First-principles data

Compound  System  Method  Remark  Result
gaseous AlMe2Et  name: ethyldimethylaluminium  ωB97M-V//ωB97X-D3(BJ)  the ion is at best metastable  Al 3p contribution to the orbital occupied by the extra electron at the optimized anion geometry 58 %; Al 3s contribution to the orbital occupied by the extra electron at the optimized anion geometry 13 %; H 1s contribution to the orbital occupied by the extra electron at the optimized anion geometry 7 %; C 2p contribution to the orbital occupied by the extra electron at the optimized anion geometry 5 %; fraction of the relaxed anion's excess-electron orbital outside the occupied free-atom shells 13 %; rms radius of the anion orbital holding the extra electron after geometry relaxation 2.6 Å
gaseous Al(OEt)3  name: triethoxoaluminium  ωB97M-V//ωB97X-D3(BJ)  -  Al 3p contribution to the orbital occupied by the extra electron at the optimized anion geometry 38 %; Al 3s contribution to the orbital occupied by the extra electron at the optimized anion geometry 30 %; O 2p contribution to the orbital occupied by the extra electron at the optimized anion geometry 13 %; fraction of the relaxed anion's excess-electron orbital outside the occupied free-atom shells 12 %; rms radius of the anion orbital holding the extra electron after geometry relaxation 2.2 Å
gaseous AlH2Br  name: bromodihydridoaluminium  ωB97M-V//ωB97X-D3(BJ)  -  Al 3p contribution to the orbital occupied by the extra electron at the optimized anion geometry 62 %; Al 3s contribution to the orbital occupied by the extra electron at the optimized anion geometry 17 %; H 1s contribution to the orbital occupied by the extra electron at the optimized anion geometry 8 %; Br 4p contribution to the orbital occupied by the extra electron at the optimized anion geometry 7 %; fraction of the relaxed anion's excess-electron orbital outside the occupied free-atom shells 6 %; rms radius of the anion orbital holding the extra electron after geometry relaxation 2.1 Å
gaseous Al(SiH3)2  name: bis(silyl)aluminium  ωB97M-V//ωB97X-D3(BJ)  -  Al 3p contribution to the orbital occupied by the extra electron at the optimized anion geometry 38 %; Al 3s contribution to the orbital occupied by the extra electron at the optimized anion geometry 32 %; Si 3p contribution to the orbital occupied by the extra electron at the optimized anion geometry 12 %; H 1s contribution to the orbital occupied by the extra electron at the optimized anion geometry 9 %; fraction of the relaxed anion's excess-electron orbital outside the occupied free-atom shells 6 %; rms radius of the anion orbital holding the extra electron after geometry relaxation 2.2 Å
gaseous AlEt2  name: diethylaluminium  ωB97M-V//ωB97X-D3(BJ)  -  Al 3p contribution to the orbital occupied by the extra electron at the optimized anion geometry 38 %; Al 3s contribution to the orbital occupied by the extra electron at the optimized anion geometry 31 %; C 2p contribution to the orbital occupied by the extra electron at the optimized anion geometry 12 %; H 1s contribution to the orbital occupied by the extra electron at the optimized anion geometry 6 %; C 2s contribution to the orbital occupied by the extra electron at the optimized anion geometry 4 %; fraction of the relaxed anion's excess-electron orbital outside the occupied free-atom shells 9 %
gaseous AlMe2(CF3)  name: dimethyl(trifluoromethyl)aluminium  ωB97M-V//ωB97X-D3(BJ)  -  Al 3p contribution to the orbital occupied by the extra electron at the optimized anion geometry 55 %; Al 3s contribution to the orbital occupied by the extra electron at the optimized anion geometry 19 %; C 2p contribution to the orbital occupied by the extra electron at the optimized anion geometry 6 %; H 1s contribution to the orbital occupied by the extra electron at the optimized anion geometry 6 %; fraction of the relaxed anion's excess-electron orbital outside the occupied free-atom shells 10 %; rms radius of the anion orbital holding the extra electron after geometry relaxation 2.2 Å
gaseous AlMe(AsH3)  name: (arsine)(methyl)aluminium  ωB97M-V//ωB97X-D3(BJ)  more diffuse functions might bind the anion more; the ion is at best metastable  Al 3p contribution to the orbital occupied by the extra electron at the optimized anion geometry 68 %; H 1s contribution to the orbital occupied by the extra electron at the optimized anion geometry 16 %; As 4p contribution to the orbital occupied by the extra electron at the optimized anion geometry 10 %; fraction of the relaxed anion's excess-electron orbital outside the occupied free-atom shells 6 %; rms radius of the anion orbital holding the extra electron after geometry relaxation 2.7 Å
gaseous AlH(OMe)  name: hydrido(methoxo)aluminium  ωB97M-V//ωB97X-D3(BJ)  -  Al 3p contribution to the orbital occupied by the extra electron at the optimized anion geometry 47 %; Al 3s contribution to the orbital occupied by the extra electron at the optimized anion geometry 33 %; H 1s contribution to the orbital occupied by the extra electron at the optimized anion geometry 14 %; rms radius of the anion orbital holding the extra electron after geometry relaxation 2.0 Å
gaseous Al(SiH3)  name: (silyl)aluminium  ωB97M-V//ωB97X-D3(BJ)  -  Al 3p contribution to the orbital occupied by the extra electron at the optimized anion geometry 90 %; H 1s contribution to the orbital occupied by the extra electron at the optimized anion geometry 5 %; rms radius of the anion orbital holding the extra electron after geometry relaxation 2.5 Å
gaseous Al(iBu)3  name: triisobutylaluminium (TIBA)  ωB97M-V//ωB97X-D3(BJ)  the ion is at best metastable  Al 3p contribution to the orbital occupied by the extra electron at the optimized anion geometry 62 %; Al 3s contribution to the orbital occupied by the extra electron at the optimized anion geometry 13 %; C 2p contribution to the orbital occupied by the extra electron at the optimized anion geometry 7 %; H 1s contribution to the orbital occupied by the extra electron at the optimized anion geometry 6 %; fraction of the relaxed anion's excess-electron orbital outside the occupied free-atom shells 9 %; rms radius of the anion orbital holding the extra electron after geometry relaxation 2.4 Å
gaseous Al(vinyl)  name: vinylaluminium  ωB97M-V//ωB97X-D3(BJ)  more diffuse functions might bind the anion more; the ion is at best metastable  Al 3p contribution to the orbital occupied by the extra electron at the optimized anion geometry 83 %; C 2p contribution to the orbital occupied by the extra electron at the optimized anion geometry 16 %; rms radius of the anion orbital holding the extra electron after geometry relaxation 2.9 Å
gaseous AlMe2(CH2tBu)  name: dimethyl(neopentyl)aluminium  ωB97M-V//ωB97X-D3(BJ)  the ion is at best metastable  Al 3p contribution to the orbital occupied by the extra electron at the optimized anion geometry 50 %; Al 3s contribution to the orbital occupied by the extra electron at the optimized anion geometry 14 %; H 1s contribution to the orbital occupied by the extra electron at the optimized anion geometry 9 %; C 2p contribution to the orbital occupied by the extra electron at the optimized anion geometry 6 %; C 2s contribution to the orbital occupied by the extra electron at the optimized anion geometry 4 %; fraction of the relaxed anion's excess-electron orbital outside the occupied free-atom shells 16 %
gaseous Al(SiH3)Cl2  name: dichloro(silyl)aluminium  ωB97M-V//ωB97X-D3(BJ)  -  Al 3p contribution to the orbital occupied by the extra electron at the optimized anion geometry 40 %; Al 3s contribution to the orbital occupied by the extra electron at the optimized anion geometry 24 %; Cl 3p contribution to the orbital occupied by the extra electron at the optimized anion geometry 12 %; Si 3p contribution to the orbital occupied by the extra electron at the optimized anion geometry 6 %; H 1s contribution to the orbital occupied by the extra electron at the optimized anion geometry 4 %; fraction of the relaxed anion's excess-electron orbital outside the occupied free-atom shells 10 %
gaseous AlMeI2  name: diiodo(methyl)aluminium  ωB97M-V//ωB97X-D3(BJ)  -  Al 3p contribution to the orbital occupied by the extra electron at the optimized anion geometry 35 %; Al 3s contribution to the orbital occupied by the extra electron at the optimized anion geometry 28 %; I 5p contribution to the orbital occupied by the extra electron at the optimized anion geometry 19 %; C 2p contribution to the orbital occupied by the extra electron at the optimized anion geometry 5 %; fraction of the relaxed anion's excess-electron orbital outside the occupied free-atom shells 9 %; rms radius of the anion orbital holding the extra electron after geometry relaxation 2.3 Å
gaseous AlH(NEtMe)  name: (ethylmethylamido)hydridoaluminium  ωB97M-V//ωB97X-D3(BJ)  -  Al 3p contribution to the orbital occupied by the extra electron at the optimized anion geometry 49 %; Al 3s contribution to the orbital occupied by the extra electron at the optimized anion geometry 33 %; H 1s contribution to the orbital occupied by the extra electron at the optimized anion geometry 11 %; rms radius of the anion orbital holding the extra electron after geometry relaxation 2.0 Å
gaseous Al(NCO)3  name: tris(isocyanato)aluminium  ωB97M-V//ωB97X-D3(BJ)  -  Al 3p contribution to the orbital occupied by the extra electron at the optimized anion geometry 40 %; Al 3s contribution to the orbital occupied by the extra electron at the optimized anion geometry 34 %; N 2p contribution to the orbital occupied by the extra electron at the optimized anion geometry 6 %; C 2p contribution to the orbital occupied by the extra electron at the optimized anion geometry 5 %; O 2p contribution to the orbital occupied by the extra electron at the optimized anion geometry 4 %; fraction of the relaxed anion's excess-electron orbital outside the occupied free-atom shells 6 %
gaseous AlH2Et  name: ethyldihydridoaluminium  ωB97M-V//ωB97X-D3(BJ)  -  Al 3p contribution to the orbital occupied by the extra electron at the optimized anion geometry 78 %; Al 3s contribution to the orbital occupied by the extra electron at the optimized anion geometry 10 %; H 1s contribution to the orbital occupied by the extra electron at the optimized anion geometry 4 %; rms radius of the anion orbital holding the extra electron after geometry relaxation 2.4 Å
gaseous AlH(NEt2)  name: (diethylamido)hydridoaluminium  ωB97M-V//ωB97X-D3(BJ)  -  Al 3p contribution to the orbital occupied by the extra electron at the optimized anion geometry 49 %; Al 3s contribution to the orbital occupied by the extra electron at the optimized anion geometry 33 %; H 1s contribution to the orbital occupied by the extra electron at the optimized anion geometry 11 %; rms radius of the anion orbital holding the extra electron after geometry relaxation 2.0 Å
gaseous AlH2(iPr)  name: dihydrido(isopropyl)aluminium  ωB97M-V//ωB97X-D3(BJ)  -  Al 3p contribution to the orbital occupied by the extra electron at the optimized anion geometry 74 %; Al 3s contribution to the orbital occupied by the extra electron at the optimized anion geometry 11 %; H 1s contribution to the orbital occupied by the extra electron at the optimized anion geometry 6 %; fraction of the relaxed anion's excess-electron orbital outside the occupied free-atom shells 5 %; rms radius of the anion orbital holding the extra electron after geometry relaxation 2.3 Å
gaseous AlHI  name: hydridoiodoaluminium  ωB97M-V//ωB97X-D3(BJ)  -  Al 3p contribution to the orbital occupied by the extra electron at the optimized anion geometry 36 %; Al 3s contribution to the orbital occupied by the extra electron at the optimized anion geometry 34 %; H 1s contribution to the orbital occupied by the extra electron at the optimized anion geometry 13 %; I 5p contribution to the orbital occupied by the extra electron at the optimized anion geometry 13 %; fraction of the relaxed anion's excess-electron orbital outside the occupied free-atom shells 4 %; rms radius of the anion orbital holding the extra electron after geometry relaxation 2.1 Å
gaseous AlI  name: aluminium monoiodide  ωB97M-V//ωB97X-D3(BJ)  -  Al 3p contribution to the orbital occupied by the extra electron at the optimized anion geometry 92 %; I 5p contribution to the orbital occupied by the extra electron at the optimized anion geometry 6 %; rms radius of the anion orbital holding the extra electron after geometry relaxation 2.7 Å